Computed values

CuAuRhY (Pmmm, No. 47), fixed YRhAuAg cell by r²SCAN+SOC → density of electronic states g(E) within roughly 0.2 eV on either side of the Fermi level 0.137 states/eV per atom
Cu$_2$GeSe$_2$Te (Imm2, No. 44) by HSE06 (remark: doubtful) → calculated band-gap energy 0.57 eV